{"formula": "Cu3AsS2Se2", "sg": "No. 42", "case": "antimony replacing arsenic (SbAs), site fraction 1/4", "xc": "SOGGA", "electronic DOS in a window of about ±0.4 eV centered on the Fermi energy [states/eV per atom]": 0.334}
{"formula": "YPt6B2", "sg": "No. 191", "case": "neutral yttrium-site vacancy (VY), calculated in a cell of 54 atoms", "xc": "SCAN+rVV10", "electronic DOS in a window of about ±0.4 eV centered on the Fermi energy [states/eV per atom]": 0.302}